{"formula": "MgTiCuIn", "sg": "P4mm", "xc": "r²SCAN+rVV10", "formation energy per atom [eV per atom]": -0.13}
{"formula": "V4MoMn5", "sg": "P4/mmm", "xc": "LDA", "remark": "doubtful: it includes the strain energy of another functional's geometry", "formation energy per atom [eV per atom]": -0.22}
{"formula": "AuCuNi₃Sn₂", "sg": "Cm", "xc": "N12", "remark": "doubtful: it includes the strain energy of another functional's geometry", "formation energy per atom [eV per atom]": -0.09}
{"formula": "monoclinic V₆C₅", "sg": "C2/m", "xc": "HSE06", "remark": "doubtful: it includes the strain energy of another functional's geometry", "formation energy per atom [eV per atom]": -0.72}
{"formula": "RbNa₂Bi", "sg": "Pmmn", "xc": "r²SCAN+rVV10", "formation energy per atom [eV per atom]": -0.49}
{"formula": "Sc₄P₂SbAsO₁₆", "sg": "Immm", "xc": "LDA", "remark": "doubtful: it includes the strain energy of another functional's geometry", "formation energy per atom [eV per atom]": -2.76}
{"formula": "Hf3ZrS2Se6", "sg": "Pm", "case": "sheet, 1 layer", "xc": "LDA", "remark": "doubtful: it includes the strain energy of another functional's geometry", "formation energy per atom [eV per atom]": -1.36}
{"formula": "RbO8", "sg": "C2/m", "xc": "TM", "remark": "doubtful: it includes the strain energy of another functional's geometry", "formation energy per atom [eV per atom]": -0.37}
{"formula": "HfNb2Pd15Si3", "sg": "Cmmm", "xc": "PET-OMAD-S (machine-learned potential)", "formation energy per atom [eV per atom]": -0.66}
{"formula": "MnCo₃Ni₄Al₈", "sg": "I4/mmm", "xc": "MACE-MPA-0 (machine-learned potential)", "formation energy per atom [eV per atom]": -0.58}
{"formula": "Na₂Li₂CaBi₂", "sg": "R-3m", "xc": "r2SCAN", "formation energy per atom [eV per atom]": -0.71}
{"formula": "ZrNiZn₃", "sg": "P2₁/m", "xc": "HSE06", "remark": "doubtful: it includes the strain energy of another functional's geometry", "formation energy per atom [eV per atom]": -0.22}